formula	space group	system	method	work function φ [eV]
(001) Cu₂BS₃ surface	Cc, #9	terminated by Cu₂B over 2 S	r2SCAN	5.03
(10-10) PrNi₄B surface	P6/mmm, #191	terminated by NiB over 4 Ni	r2SCAN	5.16
(011) Ca₂RhCuIn surface	Imm2, #44	terminated by In over Rh	r2SCAN	3.75
(10-11) Fe₃Al₁₃ surface	R3c, #161	terminated by Al over FeAl₃	r2SCAN	4.40
Ca2MnPt3	R-3m	(0001) surface, ending in half a plane of Mn over Ca	r2SCAN	2.70
(100) Co₅Al₄Ge surface	P4/mmm, #123	terminated by 5 Co over Al₄Ge	r2SCAN	4.32
TaMo5	C2/m	(20-1) surface, ending in 3 Mo over TaMo2	r2SCAN	4.51
(101) CeRhSi₃ surface	I4mm, #107	terminated by Si over Si and Rh	r2SCAN	4.90
(110) Ti₃Ni₄Sb₄ surface	I-42m, #121	terminated by Ni over Ti₂Sb₂	r2SCAN	4.29
(100) Mg₈Pd₂Zn surface	C2/m, #12	terminated by a half layer of Zn over Mg	r2SCAN	3.47
(01-12) Ba₂Mg₁₇ surface	R-3m, #166	terminated by a half layer of Mg over Ba	r2SCAN	3.20
(001) LaRh₂ZnSi surface	P4/nmm, #129	terminated by 2 Zn over Rh	r2SCAN	3.52
HfTi4Bi4	I4/m	(100) surface, ending in Bi over Ti	r2SCAN	4.04
(100) ordered Zr₀.₅Ti₁.₅Cu surface	P4mm, #99	terminated by ZrTiCu over Ti₂Cu	r2SCAN	3.39
(001) HfRh₄Zn₂Ga surface	P4/mmm, #123	terminated by ZnGa over 2 Rh	r2SCAN	3.16
(001) LaRh₂SnGe surface	P4/nmm, #129	terminated by a half layer of La over Rh	r2SCAN	2.62
(10-10) ordered ScMg₀.₅Zn₁.₅ surface	P-3m1, #164	terminated by ScZn over ScZn	r2SCAN	3.51
(10-12) BaCaZn₂Ge₂ surface	P-3m1, #164	terminated by Ge over Zn	r2SCAN	3.19
(001) Ca₅Ag₂Ga surface	I4/mcm, #140	terminated by Ga over 2 Ca	r2SCAN	3.74
(0001) Sb₈S₉ surface	R-3m, #166	terminated by S over Sb, S, Sb, S, S, Sb, S, Sb, S and S	r²SCAN+rVV10	5.29
(01-12) Sm₂Co₅Ga₂ surface	R-3m, #166	terminated by Sm over 2 Co	r2SCAN	3.24
(0001) MoNiP surface	P-62m, #189	terminated by Ni₃P₂ over Mo₃P	r2SCAN	4.91
(101) D022 HfAl₃ surface	I4/mmm, #139	terminated by a half layer of Al over Al and Hf	r2SCAN	4.37
Y3ScIn12	P4/mmm	(100) surface, ending in 8 In over Y3ScIn4	r2SCAN	4.23
(100) ScZrAl₂ surface	P4/mmm, #123	terminated by 2 Al over ScZr	r2SCAN	4.25
Fe6SnSi	P4/mmm	(101) surface, ending in Fe over SnSi	r2SCAN	4.27
PrVGe3	P63/mmc	(0001) surface, ending in PrGe3 over V	r2SCAN	3.70
(10-10) Li₁₃Sn₅ surface	P-3m1, #164	terminated by Li₄Sn₂ over Li₄Sn₂	r2SCAN	3.45
(010) ordered MnGa₀.₂₅Al₀.₇₅ surface	Pmmm, #47	terminated by Mn₂Al₂ over Mn₂GaAl	r2SCAN	4.54
Mn3Pd5	Cmmm	(221) surface, ending in Mn3Pd5 over Mn3Pd5	r2SCAN	4.57
(10-11) TiNbC₂ surface	R-3m, #166	terminated by Ti over C	r2SCAN	3.11
CrNiAs2	Pnnm	(010) surface, ending in 2 As over Ni	r2SCAN	4.99